- SiMe3(NMe2) adsorbed on AlN(0001), with OH on three in four of the top Al atoms and H2O on the rest, adsorbed as the whole molecule, 1.00 per square nanometre: RPBE-D3//r²SCAN+rVV10 (remark: not checked against measurements; the slab has an unscreened polarization field; the surface is metastable, as it has a lower form) E_ad (negative values indicate attraction to the surface) -0.65 eV
- cubic O3Sc2, fluorine–magnesium complex (F_{O}–Mg_{Sc}), charge 0, on the Sc site with 6 O at 2.12 Å, atom: F with 3 Sc at 2.17 to 2.28 Å, 1 Mg at 2.20 Å and 5 O at 2.68 to 2.76 Å, part of the defect: r2SCAN ground-state q_Bader(F) -0.85 e
- CO2(ads) → CO(ads) + O(ads) on Ti5Si3(0001) with mixed Si/Ti termination: harmonic transition-state theory on r²SCAN+rVV10//rev-vdW-DF2 (remark: the same calculation in rev-vdW-DF2 missed its lab check on barriers; run without spin, with rev-vdW-DF2's change with spin added; the program warned about an electronic state; an adsorbed atom has sunk below the surface; the saddle is mainly another motion than the bond's breaking) 300 °C reverse rate constant per site at unit coverages, log10(k/s⁻¹) -19.4
- pristine (010) facet of Pnma NiSi (smallest lattice constant b), N atom (bonded to 2 C and Zr, and to Si of the surface; one of 2 alike) of intact adsorbed ZrCp(NMe2)3, θ = 0.44 nm⁻²: RPBE ΔSCF on r²SCAN+rVV10 geometries (remark: its lab check passed, but had no case like this; the thin slab distorts; the surface is metastable, as it has a lower form; partly dissociated, with a bond stretched by over 18%) N 1s BE (vs. E_F, one-point calibration to experiment) 398.92 eV
- hexagonal GaN, fluorine–scandium complex (F_{N}–Sc_{Ga}), spin state with total moment 0 μB for defect charge +2 and 1 μB for defect charge +1: HISS (remark: one charge is never the lowest (negative U); one vibration describes it poorly; from an extrapolated curve; such barriers missed their lab check, and real ones can be far lower) classical electron capture barrier at charge +2 from the configuration coordinate diagram 0.10 eV, Marcus electron-capture barrier, q = +2 0.08 eV, Marcus barrier for valence-band hole capture by the +1 charge state 0.36 eV
- hydroxylated wurtzite-phase ZnO(10-10) carrying 3.0 terminal and 3.0 bridging OH with 3.0 co-adsorbed H2O per nm², N atom (in C8H25HfN4; bonded to H, 2 C and Hf; donating an H bond to O) of reacted Hf(NMe2)4 (turned into C8H25HfN4 (with H from the slab, on O)), θ = 0.75 nm⁻²: r²SCAN+rVV10 (remark: other products may be lower) N–H bond length 1.04 Å, N–C bond length 1.47 Å, N–Hf bond length 2.41 Å, r(H···O) as hydrogen-bond donor 1.80 Å, vertical offset Δz from the highest non-H atom of the pre-adsorption surface 2.0 Å
- otherwise clean GaAs(110) surface, reaction Ga(C2H5)2* → GaC2H5* + H* + C2H4(g) (β-hydride elimination; the group's β H atom goes to a surface Ga atom that is three or more bonds from its site) at two bonded surface atoms (Ga-H and As-Ga(C2H5)2), lateral cell area of 1.35 nm²: transition-state theory on r²SCAN+rVV10 (remark: not checked against measurements; the products lie above the transition state) log10[k(400 °C)/s⁻¹] 3.9, log10[k(550 °C)/s⁻¹] 5.5, log10[k(700 °C)/s⁻¹] 6.6
- bixbyite In2O3 (Ia-3), Ga on In's site next to a vacancy of In, on the In site with 6 O neighbours at a mean 2.19 Å and the In site with 6 O neighbours at a mean 2.19 Å, net spin 1 μB at charge 0 and 0 μB at charge -1: DD-r²SCAN (remark: the host also self-traps holes; such values missed their lab check) emission linewidth at 0 K for hole capture by the -1 charge state 0.52 eV
- amorphous-phase InGaZnO4, Zn atom (bonded to 4 O; 3.48 Å from the defect) at interstitial H (charge +1; as a hydroxyl; nearest metals Ga at 2.5 Å, Ga at 2.5 Å, In at 2.8 Å, In at 2.8 Å and Ga at 3.2 Å): r2SCAN (remark: not checked against measurements; a learned potential made the glass; includes a lasting rearrangement of the glass; without the cell's charged background, about 0.2 eV higher per unit of positive charge; with the core hole its sign may differ) initial-state Zn 1s core-level shift (CLS) from the mean Zn binding energy in the defect-free film -0.30 eV, initial-state Zn 1s core-level binding energy shift relative to the same atom in the defect-free structure -0.20 eV
- bare Al(111), C atom (in C6H14N; bonded to H, N and 2 C; one of 2 alike) of the adsorbed product of the step SiH3(NiPr2) → SiH3* + NiPr2*, coverage 0.91 per nm²: RPBE ΔSCF on r²SCAN+rVV10 geometries (remark: its lab check passed, but had no case like this; the product may have lower forms) C 1s BE (vs. E_F, one-point calibration to experiment) 285.49 eV
- vitreous Ta3N5, reaction Ta-N + CH3OH → Ta-OCH3 + H-N of one molecule with one Ta-N bond, for one 2.11 Å bond chosen for a low-energy transition state, attacked Ta bonded to 6 N, leaving N bonded to 4 Ta at 95°, 119° and 148° to that bond: r²SCAN+rVV10 (remark: a learned potential made the glass; other bonds change too) zero-point energy correction to the pre-reaction complex energy (relative to the free gas and the empty glass) 0.11 eV
- lone Ag adatom at a square-microfaceted A step on Ru(0001): r²SCAN+rVV10 (remark: this method missed its lab check on metal adatoms; the slab's magnetism may be an artefact) adsorption energy of the adatom attached to the step from the lower terrace, free-atom reference (negative = bound) -3.593 eV
- dissociation of adsorbed CF2 into adsorbed CF and F on Pt(111): harmonic transition-state theory on rev-vdW-DF2 (remark: this method missed its lab check on barriers) log10 of the forward rate coefficient in s⁻¹ at 200 °C 5.1, log10 of the forward rate coefficient in s⁻¹ at 300 °C 6.5, log10 of the forward rate coefficient in s⁻¹ at 400 °C 7.5, 300 °C reverse rate constant per site at unit coverages, log10(k/s⁻¹) 6.0
- Al2Pt (Fm-3m, cubic), C1 fluorite lattice, fully relaxed shear along [1-10] on the (110) plane: r2SCAN (remark: past the peak, where the crystal may have given way; past the first instability in r2SCAN) strain along the plane normal under 43.8% shear 8.8 %
- bare TiN(100), W atom (bonded to O and 4 Cl, and to N of the surface) of intact adsorbed WOCl4, coverage 0.86 per nm²: PBEsol ΔSCF on r²SCAN+rVV10 geometries (remark: its lab check passed, but had no case like this; its calibration, in a metal, may not carry over; less sure for a transition metal in a compound) W 4f7/2 BE (vs. E_F, one-point calibration to experiment) 32.89 eV
- Nb3Al (Pm-3n), free-standing 1.09 nm thick (111) film, 15 atomic layers, both faces Al-terminated: RPBE on rescaled r²SCAN geometries (remark: not checked against measurements) energy per atom relative to the bulk crystal at 0 K (excess atoms referenced to Al metal) 0.340 eV per atom, 0 K surface excess energy per nominal area with a metallic Al reservoir for off-stoichiometric atoms 1.66 J m-2
- bare Cu(111), ordered monolayer of the alcohol C10H5F17O (R-OH → RO* + ½ H2, R = 1H,1H,2H,2H-perfluorodecyl), 2.6 molecules per nm², 1 per cell: optB88-vdW on rev-vdW-DF2 geometries (remark: not checked against measurements) ΔE_rxn per molecule (vs uncoated surface + gas, negative if favourable) -1.24 eV
- the reaction C2H4* → CH2CH* + H* on Al/Cu-terminated η2-CuAl(001) (axes b < c < a): rev-vdW-DF2 (remark: not checked against measurements) reaction energy at infinite separation of the adsorbed species 0.82 eV
- unpassivated Ta(110) surface, reaction Cl* + SiH3* → SiH3Cl (ligand's removal by a reducing agent's fragment; following SiH3Cl → SiH3* + Cl*; the grafted Si is bonded to four Ta of the surface), lateral cell area of 1.23 nm²: RPBE//r²SCAN+rVV10 (remark: not checked against measurements; no saddle was found) activation energy barrier (E_a) 2.73 eV
- monoclinic O2Zr (P2_1/c, monoclinic), niobium–silicon complex (Nb_{Zr}–Si_{Zr}), charge -1, spin 1, about C1 symmetry, nucleus: Zr with 7 O at 2.07 to 2.26 Å, 3.45 Å from the atom with the most spin: PBEsol on HSE06 geometries (remark: hardly checked against measurements for such a metal; the isotropic part lacks core polarization) axial hyperfine parameter b of ⁹¹Zr (defined by A∥ = a + 2b) -0.25 MHz
- fcc Au, vacancy-assisted diffusion of substitutional magnesium on gold sites, path: the lowest for long-range travel: RPBE (remark: a rival form or path lies close; the same calculation in PBEsol missed its lab check) ΔP_min, lowest principal value of the transition-state elastic dipole tensor less the orientational average of the ground-state one (P > 0 for expansion) 1.2 eV, ΔP_2 (ΔP_1 ≤ ΔP_2 ≤ ΔP_3), principal values of the saddle-point elastic dipole minus the orientation-averaged ground-state dipole, positive = expansive 1.6 eV, largest principal value of the saddle-point elastic dipole tensor relative to the orientationally averaged ground-state dipole tensor (positive for lattice expansion) 5.6 eV
- amorphous InGaO_x (In/Ga = 1/2), O atom (bonded to 1 In and 3 Ga; 3.86 Å from the defect) at an O vacancy holding two H (charge 0; as two H on metals; the missing O was bonded to 2 In and 1 Ga; nearest metals Ga at 1.9 Å, Ga at 2.7 Å, In at 2.9 Å, Ga at 3.2 Å and In at 3.3 Å): LAK on r²SCAN geometries (remark: such values missed their lab check; a learned potential made the glass) C_Q(¹⁷O) -2.68 MHz
- non-crystalline Si3N4 with surface concentrations [NH2] = 4.3 nm⁻² and [NH] = 4.3 nm⁻², etch step (*N)2(*NH)Si(NH2) + HF(g) + H2O(g) → (*N)2(*NH)SiF + H2O(g) + NH3(g) (HF replacing NH2, with H2O as the proton's relay), initial coordination shell of the reacting Si: 4 N at 1.71, 1.71, 1.81 and 1.85 Å, scissile bond 1.71 Å, supercell area 1.16 nm²: RPBE//r²SCAN+rVV10 (remark: r2SCAN+rVV10 missed its lab check on barriers; a higher saddle may lie on the way; its edge-sharing tetrahedra may be unusually reactive; one patch of a glass that a learned potential made; one site of one small amorphous model; the saddle covers only part of the step; the surface is metastable, as it has a lower form) activation energy from the adsorbed state 1.40 eV, barrier height relative to the separated reactants 0.38 eV, backward barrier from the surface-bound products 1.82 eV
- IrSi (Pnma, orthorhombic), silver substituting for iridium, chemical-potential range limited by precipitation of the pure elements or by vacancies forming spontaneously, without other compounds as competing phases: PBEsol on r²SCAN geometries (remark: not checked against measurements) Ag impurity formation energy in the Ir-rich limit, referenced to bulk Ag 1.36 eV, Ag impurity formation energy in the Si-rich limit, referenced to bulk Ag -0.10 eV
- NV2 (P-31m, trigonal), vacancy-mediated migration of sodium, on the V sublattice, in a pair with one V vacancy: r2SCAN (remark: this method missed its lab check) diffusion activation energy at constant vacancy concentration 2.33 eV
- LaF3(0001), ligand transfer F* + Al(CH3)3 → CH3* + AlF(CH3)2, which hands CH3 to a top La atom (originally bonded to 9 F; already with 2 CH3 in place of as many F), 1.33 nm² cell: HSE06-D3(BJ)//r²SCAN+rVV10 (remark: r2SCAN+rVV10 missed its lab check on barriers; a higher saddle may lie on the way; the barrier may be largely the molecule's release from another site; the ligand ends on another atom) E_a,overall (largest rise from any state to a later one, incl. desorption) 2.47 eV
- HfO2/SiO2/Si0.75Ge0.25(001) (channel strained to Si), Si atom (bonded to 3 Si at 2.35 to 2.41 Å; 2.2 Å from the defect's centre; 7.3 Å into the Si0.75Ge0.25 from the Si0.75Ge0.25/SiO2 interface at the channel's lower face) at a Si vacancy (charge -1; spin moment 1 μB; 7.3 Å into the Si0.75Ge0.25 from the Si0.75Ge0.25/SiO2 interface at the channel's upper face) in a stack: PBEsol ΔSCF on HSE06 geometries (remark: atoms' shifts narrowly missed their lab check; one small model of the interface; the alloy is an ordered stand-in; includes a move of the unpaired electrons, which photoemission may not show; the frozen core made Si's shifts 12% too large in test molecules) Si 2p ΔBE, final-state part (with defect minus without, same atom) -0.50 eV
- N5Ta4 (I4/m, tetragonal), solute Fe atoms, chemical-potential range limited by precipitation of the pure elements or by vacancies forming spontaneously, without other compounds as competing phases: RPBE on r²SCAN geometries (remark: not checked against measurements; this route is in doubt) activation energy for interstitial diffusion at equilibrium under Ta-rich conditions, referenced to the most stable site 5.21 eV, activation energy for interstitial diffusion at equilibrium under N-rich conditions, referenced to the most stable site 5.72 eV
- protonolysis reaction MoF6(g) + CH3CH2OH(g) → Mo(CH3CH2O)F5(g) + HF(g): ωB97M-V//ωB97X-D3(BJ) (remark: this method missed its lab check on transition metals' reaction enthalpies) enthalpy change from reactants to products at 298 K -34.7 kJ mol⁻¹, reaction free energy ΔG at 100 °C and 1 bar -33.4 kJ mol⁻¹, reaction free energy ΔG at 200 °C and 1 bar -32.5 kJ mol⁻¹, reaction free energy ΔG at 300 °C and 1 bar -31.7 kJ mol⁻¹, reaction free energy ΔG at 400 °C and 1 bar -30.9 kJ mol⁻¹
- As vacancy near the pseudomorphic In0.5Ga0.5P/GaAs(001) interface, 4.9 Å deep in GaAs, measured from interface 1, 4-fold coordinated by Ga: HSE06 (remark: one site in one model; the defect moves or rebonds away from this site; this method missed its lab check) isotropic 69Ga hyperfine splitting constant of the atom bearing the most spin density, in the -2 charge state -155.1 MHz
- cubic O3Y2 (Ia-3, cubic), silicon–vacancy complex (Si_{Y}–Vac_{O}), charge +2, spin 1/2, on the Y site with 6 O at a mean 2.28 Å, about C1 symmetry, nucleus: Si with 4 O at 1.68 to 1.69 Å, part of the defect, 3.74 Å from the atom with the most spin: r²SCAN on HSE06 geometries Voronoi spin population of the atom 0.009 electrons
- nitrided SiO2 on the (11-20) face of 4H-SiC, Si atom (bonded to 1 N at 1.75 Å and 3 C at 1.85 to 1.96 Å; 3.0 Å from the defect's centre; 2.2 Å into the 4H-SiC from the interface) at interstitial H (charge +1; 4.8 Å into the 4H-SiC from the interface) in a stack: HSE06 ΔSCF (remark: atoms' shifts narrowly missed their lab check; one small model of the interface; the frozen core made Si's shifts 12% too large in test molecules) Si 2p binding energy minus its average over interior sites of the 4H-SiC without the defect 1.55 eV